Within r2SCAN+rVV10, a shorted capacitor of polar (Pca21) HfO2 (001) between Ta-ended TaC(111) electrodes (8 cation planes thick, rock-salt TaC strained to fit the film, abrupt single-domain model, polarization counted from cubic fluorite) (remark: this method missed its lab check; includes any change in the interface's bonding) is found to have a change in the electron barrier on polarization switching (pointing away from the electrode minus toward it) of -0.62 eV, a change in the electron barrier on polarization switching (pointing away from the electrode minus toward it, scaled to a thick film) of -0.55 eV and an effective screening length of -0.044 Å.
Within r2SCAN+rVV10, a vacuum-separated HfO2 (001) slab containing 7 cation planes and constructed from the non-centrosymmetric orthorhombic structure (space group Pca2_1) (bulk polarization along c, pristine surfaces, named by the polarization of the unrelaxed slab) (remark: not checked against measurements; the film left that phase as it relaxed, and what it became depends on the search; the k-mesh can miss a band edge) is found to have an ionisation energy (polarization's positive face) of 7.44 eV, an ionisation energy (polarization's negative face) of 7.50 eV, an electron affinity (polarization's positive face) of 3.21 eV, an electron affinity (polarization's negative face) of 3.27 eV and a computed band gap (counting any surface states) of 4.23 eV.
Within optB88-vdW//rev-vdW-DF2, the reaction cyclo[CH2CHCHCHCHCH]* → C6H6* + H* on Si-terminated tetragonal MoSi2(112) (remark: not checked against measurements) is found to have a reaction energy (each species adsorbed separately) of -0.23 eV.
CH3NHCH on Si-terminated RhSi(011) (MnP prototype, axes b < a < c) was studied in rev-vdW-DF2 (remark: this method missed its lab check), where its formation energy (against CH4(g), NH3(g) and H2(g)) equals 1.77 eV.